First-principles data

When Al2Mn3Si3 in P-1 is calculated with DFT-r2SCAN (remark: without LO-TO splitting), the highest phonon wavenumber at q = 0 (without LO–TO splitting) is 497 cm^-1.
When Cu2RbSe4Ta in Ama2 is calculated with r²SCAN+rVV10 (remark: without LO-TO splitting), the highest phonon wavenumber at q = 0 (without LO–TO splitting) is 292 cm^-1.
When Al4BaO7 in Pnma is calculated with DFT-r2SCAN, the mass-specific isochoric heat capacity at 298 K is 0.562 kJ/(kg K).
When Th2S3-type Ti2O3 in Pnma is calculated with r²SCAN+U, the mean linear expansion coefficient α at 1000 K is 12.2 10⁻⁶/K.
We ran r²SCAN+U on CrZrSnO6 in P42nm (at 300 K) and found that its lattice thermal conductivity along the a axis is 9.4 W m-1 K-1, its lattice thermal conductivity along the b axis is 9.4 W m-1 K-1 and its lattice thermal conductivity κ_l in the c direction is 7.3 W m-1 K-1.
When MnFe15 in Pm-3m is calculated with DFT-r2SCAN, the vibrational free energy F_vib at T = 50 K is 41 meV atom⁻¹, the vibrational free energy F_vib at T = 100 K is 39 meV atom⁻¹, the vibrational free energy F_vib at T = 200 K is 27 meV atom⁻¹, the vibrational free energy F_vib at T = 298 K is 5 meV atom⁻¹, the vibrational free energy F_vib at T = 600 K is -105 meV atom⁻¹ and the vibrational free energy F_vib at T = 1000 K is -309 meV atom⁻¹.
When CSb3Zr5 in P63/mcm is calculated with DFT-r2SCAN, the unscreened plasma energy ħω_pl is 2.2 eV, the rms Fermi velocity √⟨v_F²⟩ is 0.24 ×10⁶ m/s, the D(E_F) including both spins is 0.66 per eV per atom, the λ_ep is 0.70, the electron–phonon transport coupling constant λ_tr is 0.72 and the energy below which phonons contribute 50% of the transport coupling constant λ_tr is 15 meV.
We ran DFT-r2SCAN on CuLa3O6 in P2/m and found that its strongest infrared line wavenumber is 284 cm^-1, its intensity of the strongest infrared line is 1389 km/mol, its total infrared absorption intensity is 7868 km/mol and its wavenumber of the highest-lying longitudinal polar phonon is 635 cm^-1.
When FeMoO6Ta in P42nm is calculated with r²SCAN+U and HSE06 (remark: signs depend on the cell's orientation), the piezoelectric strain coefficient d15 is 11.9 pC/N, the piezoelectric strain coefficient d31 is -2.8 pC/N and the piezoelectric strain coefficient d33 is 4.7 pC/N.
When GaLa3NiS7 in P63 is calculated with DFT-r2SCAN, the phonon cutoff frequency is 386 cm^-1, the maximum longitudinal phonon frequency at the Gamma point is 386 cm^-1, the phonon band centre is 187 cm^-1, the equivalent Debye temperature for the first phonon frequency moment is 359 K, the largest gap in the phonon spectrum is 31 cm^-1 and the zero-point vibrational energy is 34.8 meV atom⁻¹.
We ran DFT-r2SCAN on Al2BaGeS6 in P1 and found that its Kurtz–Perry effective second-harmonic generation coefficient d_KP is 9.17 pm/V, its max. d_SHG (all polarizations parallel) is 14.2 pm/V and its Miller coefficient is 0.160 pm/V.
When K2Pd3US6 in Fmmm is calculated with PBEsol+U, the wavenumber of the highest-lying longitudinal polar phonon is 353 cm^-1.
When free carriers (electrons) in barium pyrovanadate (Ba2V2O7) in P-1 is calculated with r²SCAN+SOC (remark: The electrons are so heavy that they may hop rather than move in bands, which the calculation assumes), the maximum power factor per unit relaxation time (PF/τ) at 300 K is 0.59 ×10¹⁰ W/(m K² s), the maximum power factor per unit relaxation time (PF/τ) at 600 K is 0.66 ×10¹⁰ W/(m K² s) and the maximum power factor per unit relaxation time (PF/τ) at 900 K is 0.89 ×10¹⁰ W/(m K² s).
We ran r²SCAN+SOC on AsMgPSi in I212121 and found that its undoped electrical conductivity over relaxation time along the a axis at 900 K is 0.00037 ×10¹⁸ per Ω m s, its intrinsic σ/τ along b at 900 K is 0.00038 ×10¹⁸ per Ω m s and its intrinsic c-axis conductivity normalised by the relaxation time τ at 900 K is 0.00039 ×10¹⁸ per Ω m s.
When holes in the valence band of AsAuTe in Pca21 is calculated with r²SCAN+SOC (remark: The undoped crystal's own electrons and holes change the coefficient by 10 μV/K or more up to 10¹⁸ per cm³ at 600 K and up to 10¹⁹ at 900 K, and the second set's often at heavier doping and lower temperature too. Those values, of which some even have their sign reversed, hang on the gap, and on giving electrons and holes the same relaxation time. r2SCAN usually makes a gap too narrow. HSE06 gives these bands a gap of 0.72 eV), the S at carrier concentration 1e+18 cm⁻³ and T = 300 K is 532 uV/K, the S at carrier concentration 1e+19 cm⁻³ and T = 300 K is 338 uV/K, the S at carrier concentration 1e+20 cm⁻³ and T = 300 K is 163 uV/K and the S at carrier concentration 1e+21 cm⁻³ and T = 300 K is 48 uV/K.
We ran DFT-r2SCAN on LiCrS2 in P-3m1 (at 600 K) and found that its wavenumber below which vibrational modes carry 50% of the heat current is 128 cm^-1 and its wavenumber below which vibrational modes carry 90% of the heat current is 199 cm^-1.